r2SCAN meta-GGA run on indium(II) sulfide in R-3m, No. 166 finished: average Bader volume of In = 21.2 Å³, average Bader volume of S = 26.4 Å³